Simulation summary

r²SCAN run on Na₂Se₂O₅ in P2₁/m finished: bulk modulus K = 27 GPa
r²SCAN run on Sc₈In₂₃MoS₄₇Cl in P1 finished: bulk modulus K = 80 GPa
r²SCAN run on TiSi₅O₁₂ in C2 finished: bulk modulus K = 24 GPa
r²SCAN run on ScTi₄N₄ in I4/m finished: bulk modulus K = 227 GPa
r²SCAN run on Mg₃(SO₄)₂(SeO₄) in Pnma finished: bulk modulus K = 71 GPa
r²SCAN run on Y₂SnSb in Cmcm finished: bulk modulus K = 65 GPa
r²SCAN run on Ba5Nb16O23F2 in I4/mmm finished: bulk modulus K = 172 GPa
LDA run on Pt₅PbBi in I4/mmm finished: bulk modulus K = 195 GPa
r²SCAN+D4 run on As₇P in R3m finished: bulk modulus K = 38 GPa
r²SCAN run on ScMoGe in I4/mmm finished: bulk modulus K = 136 GPa
r²SCAN run on Au2GaAlO4 in P-3m1 finished: bulk modulus K = 187 GPa
r²SCAN run on Ho₃Ni₆Al₂ in Im3̄m finished: bulk modulus K = 112 GPa
r²SCAN+rVV10 run on ScAlN2 in Pna21 finished: bulk modulus K = 165 GPa
r²SCAN run on AlGeAsO₆ in P4₂nm finished: bulk modulus K = 246 GPa
r²SCAN run on Li₂CaMgAl₂N₄ in Pc finished: bulk modulus K = 106 GPa
r²SCAN+rVV10 run on La4Si2TeS in R-3m finished: bulk modulus K = 61 GPa
r²SCAN run on KZr2N3 in I4/mmm finished: bulk modulus K = 152 GPa
r²SCAN run on Mg2Si3O8 in C2/m finished: bulk modulus K = 195 GPa
r²SCAN run on Cs₆MgGe₈ in Pa3̄ finished: bulk modulus K = 13 GPa
r²SCAN+rVV10 run on ReI₃ in C2/m finished: bulk modulus K = 11 GPa
r²SCAN run on NaTh₂Ga₂Ge₂N₂ in P3̄m1 finished: bulk modulus K = 49 GPa
PBEsol run on Zr₇TiNi₈BAs₇ in Pm finished: bulk modulus K = 178 GPa
r²SCAN run on NaPtRhO₄ in Pnma finished: bulk modulus K = 165 GPa
r²SCAN run on Ta₃Ag₂Au₂ in I4/mmm finished: bulk modulus K = 166 GPa
r²SCAN run on Sc₂VO₄(PO₄) in I4̄m2 finished: bulk modulus K = 165 GPa
r²SCAN run on AlHfF₇ in Pnma finished: bulk modulus K = 100 GPa
r²SCAN run on Zn₅OS₄ in P1 finished: bulk modulus K = 83 GPa
PBEsol run on V-phase Sc₂AlSi₂ finished: bulk modulus K = 108 GPa
r²SCAN run on Ni₃Ga₂Si₄ in Immm finished: bulk modulus K = 158 GPa
r²SCAN run on Tc₃Co in R3̄m finished: bulk modulus K = 290 GPa
r²SCAN run on Sr₅Au₂O₇ in C2/m finished: bulk modulus K = 88 GPa
PBEsol run on BiAs₃O₆ in P4₃32 finished: bulk modulus K = 15 GPa